α-cristobalite SiO2(101) with 4.9 single silanols per nm², C atom (in C3H10HfNO2; bonded to 2 H, N and C) of the adsorbed product of the step O-Hf(NEtMe)2(OH)* + H2O → O-Hf(NEtMe)(OH)2* + HNEtMe (earlier: Hf(NEtMe)4 binds at O-H and loses NEtMe as HNEtMe, then H2O replaces the grafted group's NEtMe with OH, releasing HNEtMe), coverage 0.61 per nm² | r2SCAN ΔSCF on r2SCAN+rVV10 geometries (remark: its lab check passed, but had no case like this; the product may have lower forms) | C 1s binding energy (referenced to the vacuum level of the adsorbate-free surface, calibrated to one measured line) 291.21 eV